rev-vdW-DF2 run on adsorbed cyclo-CCH(O)CH2CHCHCH on the (10-11) surface of ruthenium (remark: this method missed its lab check) finished: formation energy relative to H2O(g), CH4(g) and H2(g) = 4.68 eV
HISS run on O interstitial defect in a low-density amorphous InGaZnO4 network (5.24 g cm⁻³), peroxo site (q = 0 geometry), O(1)–In 2.18/2.21 Å, O(2)–Ga 1.96 Å, O(2)–In 2.22 Å, EF = E_CBM, vs. ½O2 (remark: a learned potential made the glass; not checked against measurements, and a related check on crystals missed; one site in one model) finished: energy of formation for charge state 0 = 0.53 eV, energy of formation for charge state -2 = -2.88 eV